Calculated properties

## gas-phase MoO(CH3)3Cl···Al(CH3)3 adduct formed prior to ligand exchange to MoO(CH3)4 and Al(CH3)2Cl, spin multiplicity 1
r2SCAN-D4//ωB97X-D3(BJ) results
remark: not checked against measurements
enthalpy at 298 K relative to the separated reactants: -60.7 kJ/mol

## Sb on Si's site near the interface of SiO2 on the polar faces of 4H-SiC, 1.3 Å into the 4H-SiC from interface 2, the C face, (000-1), of 4H-SiC against SiO2, at a site bonded to 4 C
HSE06 results
remark: one site in one model; this method missed its lab check
isotropic C-13 hyperfine coupling of the atom with the most spin (charge state 0): 233.0 MHz